Simulation summary

formula  symmetry  case  theory  energy of formation [eV/atom]
hexagonal Mn6IrNi  P-6m2, #187  -  PBE  -0.1
trigonal GaAlBAs3  P3m1, #156  -  PBE  -0.1
monoclinic ordered PbS0.75Te0.25  Cc, #9  P1 order with 42% unlike pairs  PBE  -0.5
monoclinic ordered Mg0.25Cd0.25Zn0.5O  Pm, #6  -  WC  -1.7